Simulation summary

crystal  symmetry  case  theory  remark  largest atomic shift in the host crystal [angstrom]
Ti6CN  P-31c  neutral N interstitial, 48-atom cell  r2SCAN  -  0.080
trigonal SnSi5C2Ge4  P3m1, no. 156  V(C)^× center (4-fold site), 36-atom cell  r2SCAN  -  1.246
Ga2NAs  Pmc21  neutral Ga vacancy (site 1 of 2), 32-atom cell  r2SCAN  -  0.478
cubic YCu7O12  Im-3, no. 204  O(i)^× center, 40-atom cell  r2SCAN  -  0.640
hexagonal Mg14GaSn  P-6m2, no. 187  N(i)^× center, 32-atom cell  r2SCAN  -  0.113
triclinic PbBi3Fe3TiO12  P1, no. 1  V(O)^× center (site 6 of 12), 40-atom cell  r2SCAN  not the ground state  0.226
tetragonal Pt2NiZn  P4/mmm, no. 123  H(i)^× center, 32-atom cell  r2SCAN  -  0.120
TiV2Mn  Immm  neutral Ti-on-V antisite, 36-atom cell  r2SCAN  -  0.054